First-principles data

(100)-oriented tetragonal CaIrSi₃ surface (space group I4mm) | r²SCAN | workfunction 4.09 eV
(112)-oriented orthorhombic YFeB₂ surface (space group Pnma) | r²SCAN | workfunction 3.49 eV
(112)-oriented B33 ZrAl surface | r²SCAN | workfunction 3.91 eV
(103)-oriented tetragonal CePd₂Ge₂ surface (space group I4/mmm) | r²SCAN | workfunction 4.02 eV
(010)-oriented monoclinic V₃CrC surface (space group C2/m), NM calculation | r²SCAN | workfunction 4.66 eV
(100)-oriented cubic Co₂₄Pt₅ surface (space group I4̄3m) | r²SCAN | workfunction 4.84 eV
(111)-oriented orthorhombic DyCoSi₂ surface (space group Cmcm), NM calculation | r²SCAN | workfunction 4.28 eV
(112)-oriented orthorhombic YNiGa₄ surface (space group Cmcm), NM calculation | r²SCAN | workfunction 4.21 eV
(102̄)-oriented triclinic ordered Mg₂In₂.₅Ga₀.₅ surface (space group P1̄) | r²SCAN | workfunction 3.81 eV
W2Si (space group Fddd), (131) surface | GGA-PBEsol | workfunction 4.43 eV
(331)-oriented C15 ScNi₂ surface, NM calculation | r²SCAN | workfunction 3.65 eV
(121)-oriented orthorhombic CaFe₂B₆ surface (space group Immm), NM calculation | r²SCAN | workfunction 4.20 eV